Computed values

According to PET-OMat-S (machine-learned potential), Cd5SSeTe3 (Cm) (remark: without LO-TO splitting) has a highest phonon wavenumber at q = 0 (without LO–TO splitting) of 244 cm^-1. At the MACE-MPA-0 (machine-learned potential) level, tetragonal Ta8Pd (I4/mmm) (remark: without LO-TO splitting) shows a highest phonon wavenumber at q = 0 (without LO–TO splitting) of 151 cm^-1. According to SevenNet-0+D3(BJ) (machine-learned potential), WMo4S5Se5 (Cm) (remark: without LO-TO splitting) has a highest phonon wavenumber at q = 0 (without LO–TO splitting) of 402 cm^-1. At the MACE-MPA-0 (machine-learned potential) level, Co2AgAl4 (R-3m) (remark: without LO-TO splitting) shows a highest phonon wavenumber at q = 0 (without LO–TO splitting) of 299 cm^-1. At the DFT-PBEsol level, tetragonal MnPtCu2 (I4/mmm) (remark: without LO-TO splitting) shows a highest phonon wavenumber at q = 0 (without LO–TO splitting) of 246 cm^-1. According to EAM (force field), tetragonal Fe4CoPt3 (I4/mmm) (remark: without LO-TO splitting) has a highest phonon wavenumber at q = 0 (without LO–TO splitting) of 261 cm^-1. According to DFT-PBEsol, tetragonal CaNiSiGe2 (I4mm) (remark: without LO-TO splitting) has a highest phonon wavenumber at q = 0 (without LO–TO splitting) of 374 cm^-1. At the DFT-PBEsol level, rhombohedral PtAgCu2 (R-3m) (remark: without LO-TO splitting) shows a highest phonon wavenumber at q = 0 (without LO–TO splitting) of 242 cm^-1. At the PET-OMat-S (machine-learned potential) level, tetragonal BaRhPtIn2 (P4/nmm) (remark: without LO-TO splitting) shows a highest phonon wavenumber at q = 0 (without LO–TO splitting) of 184 cm^-1. At the MACE-MPA-0 (machine-learned potential) level, NbWMo4 (Cmm2) (remark: without LO-TO splitting) shows a highest phonon wavenumber at q = 0 (without LO–TO splitting) of 236 cm^-1. At the PET-OMat-S (machine-learned potential) level, tetragonal TaCo2Al5 (I4/mmm) (remark: without LO-TO splitting) shows a highest phonon wavenumber at q = 0 (without LO–TO splitting) of 383 cm^-1. At the SevenNet-0 (machine-learned potential) level, monoclinic Nb2NiAs (P2_1/m) (remark: without LO-TO splitting) shows a highest phonon wavenumber at q = 0 (without LO–TO splitting) of 213 cm^-1. According to PET-OMAD-S+D3(BJ) (machine-learned potential), monoclinic Cu2CdGeS3Te (Cm) (remark: without LO-TO splitting) has a highest phonon wavenumber at q = 0 (without LO–TO splitting) of 369 cm^-1. At the SevenNet-0 (machine-learned potential) level, tetragonal V2Ir3Al (P4/mmm) (remark: without LO-TO splitting) shows a highest phonon wavenumber at q = 0 (without LO–TO splitting) of 380 cm^-1. According to DFT-PBEsol, monoclinic V9Ir (C2/m) (remark: without LO-TO splitting) has a highest phonon wavenumber at q = 0 (without LO–TO splitting) of 308 cm^-1. According to DFT-PBEsol, FeCo4Ge (C2/m) (remark: without LO-TO splitting) has a highest phonon wavenumber at q = 0 (without LO–TO splitting) of 295 cm^-1. According to MACE-MPA-0 (machine-learned potential), Ca2V2O7 (C2/m) (remark: without LO-TO splitting) has a highest phonon wavenumber at q = 0 (without LO–TO splitting) of 907 cm^-1. According to PET-OMat-S (machine-learned potential), trigonal CdBiSb (P3m1) (remark: without LO-TO splitting) has a highest phonon wavenumber at q = 0 (without LO–TO splitting) of 105 cm^-1. According to DFT-PBEsol, tetragonal MnCo3Ga4 (P4/mmm) (remark: without LO-TO splitting) has a highest phonon wavenumber at q = 0 (without LO–TO splitting) of 264 cm^-1. At the PET-OMat-S (machine-learned potential) level, hexagonal Sc6Zr2Ag (P-62m) (remark: without LO-TO splitting) shows a highest phonon wavenumber at q = 0 (without LO–TO splitting) of 206 cm^-1. At the MACE-MPA-0+D3(BJ) (machine-learned potential) level, monoclinic In3Ga2AsSb4 (Cm) (remark: without LO-TO splitting) shows a highest phonon wavenumber at q = 0 (without LO–TO splitting) of 233 cm^-1. At the DFT-PBEsol level, orthorhombic MgPb2S3 (Immm) (remark: without LO-TO splitting) shows a highest phonon wavenumber at q = 0 (without LO–TO splitting) of 248 cm^-1. At the DFT-PBEsol level, rhombohedral Ag3Cu2Al2 (R3m) (remark: without LO-TO splitting) shows a highest phonon wavenumber at q = 0 (without LO–TO splitting) of 298 cm^-1. According to DFT-PBEsol, monoclinic Sc4Te4Se (C2/m) (remark: without LO-TO splitting) has a highest phonon wavenumber at q = 0 (without LO–TO splitting) of 241 cm^-1. According to PET-OMAD-S (machine-learned potential), WMoPt4 (P4/mmm) (remark: without LO-TO splitting) has a highest phonon wavenumber at q = 0 (without LO–TO splitting) of 234 cm^-1. According to DFT-PBEsol, Mn3Sb2 (R-3m) (remark: without LO-TO splitting) has a highest phonon wavenumber at q = 0 (without LO–TO splitting) of 277 cm^-1. At the DFT-PBEsol level, ZrTaCoSi2 (I-4m2) (remark: without LO-TO splitting) shows a highest phonon wavenumber at q = 0 (without LO–TO splitting) of 518 cm^-1. According to PET-OMat-S (machine-learned potential), cubic WRu12 (Im-3) (remark: without LO-TO splitting) has a highest phonon wavenumber at q = 0 (without LO–TO splitting) of 244 cm^-1. At the DFT-PBEsol level, Zr5C4 (R-3m) (remark: without LO-TO splitting) shows a highest phonon wavenumber at q = 0 (without LO–TO splitting) of 630 cm^-1. At the DFT-PBEsol level, rhombohedral MgPb3S4 (R-3m) (remark: without LO-TO splitting) shows a highest phonon wavenumber at q = 0 (without LO–TO splitting) of 278 cm^-1. At the PET-OMat-S+D3(BJ) (machine-learned potential) level, chalcopyrite CdSiSb2 (remark: without LO-TO splitting) shows a highest phonon wavenumber at q = 0 (without LO–TO splitting) of 333 cm^-1. According to DFT-r2SCAN, rhombohedral Fe3SnGe (R-3m) (remark: doubtful; without LO-TO splitting) has a highest phonon wavenumber at q = 0 (without LO–TO splitting) of 282 cm^-1.